First-principles data

crystal  symmetry  system  functional  remark  top zone-centre optical mode [cm^-1]
Ta$_2$V$_2$WFe  P4mm  -  GGA-PBEsol  without LO-TO splitting  303
MnGa  Pm$\bar{3}$m  -  HISS  doubtful; without LO-TO splitting  174
zinc-blende BeS  F-43m  -  r²SCAN  without LO-TO splitting  556
Sc$_4$As$_3$Te  Cmmm  -  MACE-MPA-0 (machine-learned potential)  without LO-TO splitting  251
L12 Ni$_3$In  -  +1% uniaxial strain along [110]  MACE-MPA-0 (machine-learned potential)  without LO-TO splitting  230
Ca10CuAg  I4/mmm  -1.2% biaxial strain in the (110) plane  r²SCAN  without LO-TO splitting  186
CaSc$_2$Rh$_3$  P4/mmm  on the lattice of CaSc2Pt3  GGA-PBEsol  without LO-TO splitting  275
Ni5AuSn6  R-3  -1.5% biaxial strain in the (0001) plane  GGA-PBEsol  without LO-TO splitting  251
HfPtPdCu  I$\bar{4}$m2  +0.8% biaxial strain in the (001) plane  MACE-MPA-0 (machine-learned potential)  without LO-TO splitting  165
Sr$_2$SeTe  P4/nmm  -  r²SCAN  without LO-TO splitting  209
In$_4$GaP$_2$Sb$_3$  R3m  -2% biaxial strain in the (0001) plane  r²SCAN  without LO-TO splitting  341
InScAu2Si2  P-6m2  -  GGA-PBEsol  without LO-TO splitting  322